vdW-DF3-opt2 run on NeArAs4O6 (space group Cm) finished: energy above competing phases = 17 meV/atom